Simulation summary

ordered Sn0.3125Ge0.625Si0.0625 (P3m1) by r2SCAN meta-GGA -> volume 26.3 Å³/atom